Computed values

[r2SCAN] CaBiO3 in #146: ab-plane effective electron mass = 0.69 m0, electron mass parallel to the c-axis = 0.71 m0
[r2SCAN+rVV10] RbCu2SnCl8 in #2: electron effective mass m_e* along the b direction = 5.4 m0, m_e* (4° from a*) = 33 m0
[r2SCAN+rVV10] RbPSe3 in P3121: ab-plane effective electron mass = 0.64 m0, electron mass parallel to the c-axis = 0.38 m0
[r2SCAN] Zn2ZrF8 in #12: electron effective mass at 16° from the c axis = 0.93 m0, m_e* (16° from a*) = 0.95 m0, electron effective mass m_e* along the b direction = 0.99 m0
[r2SCAN+rVV10] Cd3SnCl8 in #166: ab-plane effective electron mass = 0.44 m0, electron mass parallel to the c-axis = 0.54 m0
[r2SCAN+rVV10] Cs3RbK4Cl8 in #166: ab-plane effective electron mass = 0.43 m0, electron mass parallel to the c-axis = 0.46 m0
[r2SCAN+U] Ba2CrO4 in #14: electron effective mass m_e* along the b direction = 1.4 m0, m_e* (19° from c*) = 1.4 m0, electron effective mass m_e* at 19° from a = 2.5 m0
[r2SCAN] SrGa2As2 in #194: ab-plane effective electron mass = 0.085 m0, electron mass parallel to the c-axis = 0.036 m0
[r2SCAN+U] Mn2HfTiO6 in R3: ab-plane effective electron mass = 5.0 m0, electron mass parallel to the c-axis = 4.1 m0
[r2SCAN+rVV10] K3AcPu2S6 in #12: electron effective mass m_e* along the a direction = 6.3 m0, electron effective mass m_e* along the b direction = 8.1 m0
[r2SCAN] Eu2SiO4(CO3) in #2: electron effective mass m_e* at 15° from a = 19 m0, electron effective mass at 9° from the b axis = 42 m0
[r2SCAN+U] K3Na3NiF8 in #166: ab-plane effective electron mass = 5.3 m0, electron mass parallel to the c-axis = 5.7 m0
[r2SCAN+rVV10] LiTlPaTe3 in P21/m: electron effective mass m_e* along the b direction = 4.8 m0, electron effective mass m_e* along the a direction = 5.8 m0, electron effective mass perpendicular to the ab plane = 40 m0
[r2SCAN+U] Ba3Mn2O8 in #166: ab-plane effective electron mass = 2.4 m0, electron mass parallel to the c-axis = 5.9 m0
[r2SCAN] Sr3IrO6 in P1: electron mass 21° off the [1−1−1] direction = 35 m0
[r2SCAN] RbLiTlF5 in C2/c: electron effective mass at 5° from the c axis = 0.76 m0, m_e* (5° from a*) = 1.0 m0, electron effective mass m_e* along the b direction = 1.1 m0
[r2SCAN+U] BaZnFe6O11 in R-3m: ab-plane effective electron mass = 1.8 m0
[r2SCAN+rVV10] Sb2SeS2 in #166: ab-plane effective electron mass = 0.16 m0, electron mass parallel to the c-axis = 4.4 m0
[r2SCAN+U] CaFe4O6 in #63: electron effective mass m_e* along the a direction = 5.1 m0, electron mass parallel to the c-axis = 44 m0
[r2SCAN] CuScOS in #129: ab-plane effective electron mass = 1.5 m0, electron mass parallel to the c-axis = 1.4 m0
[r2SCAN] K2Ca3Si3O10 in P-1: electron mass 9° off the [110] direction = 0.51 m0, electron mass 27° off the [1−10] direction = 0.52 m0, electron effective mass at 10° from the c axis = 0.57 m0
[r2SCAN] SrB2S4 in #148: ab-plane effective electron mass = 1.7 m0, electron mass parallel to the c-axis = 1.7 m0
[r2SCAN] Ag3AuO2 in #166: ab-plane effective electron mass = 1.6 m0, electron mass parallel to the c-axis = 0.68 m0
[r2SCAN+rVV10] K2HfTeSe2 in Cmcm: electron mass parallel to the c-axis = 0.22 m0, electron effective mass m_e* along the a direction = 1.6 m0, electron effective mass m_e* along the b direction = 5.8 m0